Task: estimate the PET-OMat-S+D3(BJ) (machine-learned potential) result for ordered Cs0.5Li0.5Cl0.5Br0.5 [R3m].
Answer: elastic modulus C11 4.02 GPa, elastic modulus C12 31.87 GPa, elastic modulus C13 15.00 GPa, elastic modulus C33 47.06 GPa and elastic modulus C44 8.27 GPa

Q: What does DFT (PBE) give for MgGeN2 [R3m]?
A: The compression modulus is 128 GPa.

Task: estimate the SevenNet-l3i5+D3(BJ) (machine-learned potential) result for Ga1 In5 S1 Se5 [P3m1] (uniaxial [1-100] strain of +3%, laterally clamped).
Answer: strain-induced change in total energy 5.028 meV per atom and tension-positive uniaxial stress 1.877 GPa

Q: What does DFT (PBEsol) give for α-quartz BeF2 [P3121]?
A: The direction-averaged optical dielectric constant is 1.799, the static refractive index n(0) averaged over directions is 1.341 and the birefringence Δn (ne − no) is 0.003.
Experimentally, BeF2 (amorphous) has a refractive index of 1.275 (at 589 nm).

Task: estimate the DFT (PBEsol) result for Bi2 O6 Ru1 V1 [P4/mmm] (at 8 GPa).
Answer: magnetic moment per atom 0.06 μB per atom

Task: estimate the DFT (PBE) result for Ge1 Si1 W1 [Ibam].
Answer: calculated energy band gap 0.00 eV

Q: What does MACE-MPA-0 (machine-learned potential) give for LuVHg [Fmm2]?
A: The V/N is 21.0 Å^3/atom.

Task: estimate the SCAN result for TiAgGa2 [Fm-3m] (on the lattice of TiAgAl2).
Answer: near-Fermi-level density of states (DOS, window half-width ≈ 0.2 eV) 0.859 states/eV per atom and avg. Fermi velocity vF 3.041 10⁵ m/s